Task: estimate the r²SCAN result for interstitial H (charge +1) in amorphous In-Ga-Zn oxide (In:Ga:Zn = 2:3:1) (remark: not checked against measurements; a learned potential made the glass; with the core hole its sign may differ; some sites aren't minima in HSE06; some sites include a lasting rearrangement of the glass).
Answer: O 1s initial-state core-level shift, 1σ across 34 sites, per-site mean over non-hydroxyl O within 4 Å of the defect, relative to the same atoms without the defect 0.07 eV